With DFT (PBE), we obtain for Al substituting for Sn (site 1 of 2) in MgCdSn2O6 [R3] (25% Al) a net magnetic moment of the simulation cell (spin only) of 0.997 Bohr magnetons and a maximum site-projected spin moment of 0.080 Bohr magnetons.
With TPSS, we obtain for Al3Si [P63/mmc] a V/N of 15.6 Å^3/atom.
Calculations on a substitutional W impurity at the Re site in Cl6 Cs2 Re1 [Fm-3m] (1 in 4) with DFT (PBEsol) yield a net magnetic moment of the simulation cell (spin only) of 11 Bohr magnetons and a maximum site-projected spin moment of 2.121 Bohr magnetons.
With SevenNet-l3i5 (machine-learned potential), we obtain for a neutral Te interstitial in ZrTe2 [P-3m1] (27-atom cell, Te-rich) (remark: doubtful: it includes the strain energy of another functional's geometry) a formation energy of 2.03 eV.